hexagonal NbMoCu6 (space group P-6m2, No. 187), at 8 GPa
functional: DFT (r2SCAN)
density of states within about 0.2 eV of the Fermi level: 0.810 states/eV per atom

cubic NiTi2 (space group Fm-3m, No. 225)
functional: DFT (PBEsol)
density of states within about 0.2 eV of the Fermi level: 1.792 states/eV per atom
mean Fermi velocity: 2.181 10⁵ m/s
Drude plasma energy (mean over directions): 4.388 eV
resistivity times mean free path, ρλ (mean over directions): 7.137 10⁻¹⁶ Ω m²

Hg2AsI (space group P3m1)
functional: DFT (PBEsol)
density of states within about 0.2 eV of the Fermi level: 0.307 states/eV per atom
mean Fermi velocity: 6.662 10⁵ m/s

trigonal InScMn2O6 (space group P-3m1, No. 164), spin-restricted
functional: DFT (r2SCAN)
density of states within about 0.2 eV of the Fermi level: 0.642 states/eV per atom

yttrium monochloride, isolated sheet, biaxial strain ε∥ = +1.2%
functional: PBE+SOC
density of states within about 0.2 eV of the Fermi level: 1.682 states/eV per atom

rhombohedral diiron trioxide (space group R-3c, No. 167), biaxially strained by -1% in the (0001) plane
functional: DFT (r2SCAN)
density of states within about 0.2 eV of the Fermi level: 0.267 states/eV per atom
spin polarisation near the Fermi level: -100 %
largest spin moment on one atom: 0.962 μB
measured: unstrained Fe2O3 (α, R-3c): ordered moment 4.9 μB (for Fe, 4.2 K)

monoclinic MnPTe3 (space group C2/m, No. 12), biaxially strained by -3% in the (001) plane
functional: rev-vdW-DF2
density of states within about 0.2 eV of the Fermi level: 0.469 states/eV per atom
largest spin moment on one atom: 2.285 μB
energy relative to the unstrained cell: 11.39 meV/atom
mean in-plane stress, positive in tension: -2.393 GPa

HfTiW4 (space group F-43m)
functional: vdW-DF-C09
density of states within about 0.2 eV of the Fermi level: 0.439 states/eV per atom